Calculated properties

Calculations on gaseous Ru(O)H⁺ (triplet, cation of: hydridooxoruthenium) with B2GP-PLYP-D3(BJ)//ωB97X-D3(BJ) (remark: the singlet is spin-contaminated, so the true gap may differ much; a ground state's spin is unsure) yield a singlet–triplet splitting ΔE_ST (singlet minus triplet, no ZPE) of 0.10 eV.